Calculated properties

| Formula | Symmetry | Method | Bulk modulus [GPa] |
|---|---|---|---|
| BeZn₆Se₇ (beryllium zinc selenide) | R3m | PET-OMat-S (machine-learned potential) | 57 |